Simulation summary

InGaZnO4 in a low-density amorphous state at 5.24 g/cm³, Ga atom (bonded to 4 O; 3.98 Å from the defect) at interstitial H (charge -1; as a hydroxyl; nearest metals Zn at 2.4 Å, Zn at 2.4 Å, Ga at 2.7 Å, In at 3.0 Å and Zn at 3.4 Å) by HSE06 on r²SCAN geometries (remark: such values missed their lab check; a learned potential made the glass; metals trap two of the electrons, and in HSE06 such forms are almost never as stable as charge +1; includes a lasting rearrangement of the glass) → C_Q(⁷¹Ga) -17.4 MHz